Calculated properties

According to r²SCAN, LaAgNb2O7 [I-4m2] has a mean Bader basin volume (Ag) of 24.3 Å³, a mean Bader basin volume (La) of 17.2 Å³, a mean Bader basin volume (Nb) of 9.3 Å³ and a mean Bader basin volume (O) of 14.5 Å³.